Simulation summary

| Crystal | Space group | Method | Remark | GaLaO$_3$–GaYO$_3$ mixing energy (R$\bar{3}$c endmembers as reference) [meV atom⁻¹] |
|---|---|---|---|---|
| rhombohedral Ga$_2$LaYO$_6$ | R32, #155 | GGA-PBE | doubtful: the cell and its end members may not have kept one structure | 9.272 |